{"formula": "surface decomposition of Hf(CH3O)* to Hf* + CH3O* on the mixed Hf/N termination of HfN(100)", "xc": "rev-vdW-DF2", "TS Hf···O distance (bond cleavage) [Å]": 3.36, "imaginary frequency of the transition state (magnitude, rigid slab) [cm⁻¹]": 101, "total net Bader charge of the adsorbed species in the TS geometry [e]": -0.46, "E_ZPE(TS) − E_ZPE(IS) [eV]": -0.03}